Simulation summary

hexagonal AlV2C (space group P6_3/mmc, no. 194), migration of the Cr interstitial
functional: optB86b-vdW on r2SCAN geometries
magnetic moment of Cr (at the transition state): 0 μB